Simulation summary

BaScB2O6 (space group R-3); PBEsol; lattice constant a: 5.164 angstrom; c lattice constant: 16.75 angstrom; mass density: 3.863 g cm⁻³; mean nearest-neighbour distance: 1.585 angstrom
Ga$_5$N$_2$As$_3$ (space group R3m); MACE-MPA-0 (machine-learned potential); volume per atom: 19 Å³/atom
Hf6SeS5 (space group P-62m); r2SCAN; mass density: 10.46 g cm⁻³; mean nearest-neighbour distance: 2.604 angstrom; lattice constant a: 5.808 angstrom; c lattice constant: 7.120 angstrom; average bond length from Se to its 6 closest atoms: 2.683 angstrom; average bond length from S to its 6 closest atoms: 2.620 angstrom
SnSi$_5$Ge$_4$ (space group Imm2); SCAN (remark: doubtful: it includes the strain energy of another functional's geometry); mixing energy relative to SnGe$_9$ and SnSi$_9$ in the Imm2 structure: 37.94 meV per atom
Ga$_5$In$_3$Se$_5$S$_3$ (space group P3m1), at p = 4 GPa; rVV10 (remark: without LO-TO splitting); highest Γ-point phonon frequency: 318 cm-1
CaGe$_2$P$_2$ (space group C2/m); r2SCAN+rVV10; density of states N(E) averaged over approximately E$_F$ ± 0.4 eV: 0.088 states/eV per atom
Ca$_2$SrSSe$_2$ (space group Immm), (001) biaxial strain, ε$_∥$ = -3.6%, ε$_⊥$ = 0; GW (G0W0 from r2SCAN); calculated energy band gap: 3.4 eV
NaLi2SeCl (space group I4mm); r2SCAN; volume per atom: 22 Å³/atom